B1 Ni1 Rh2 Sc1 (P4/mmm)
functional: PBEsol
volume: 12.8 Å³/atom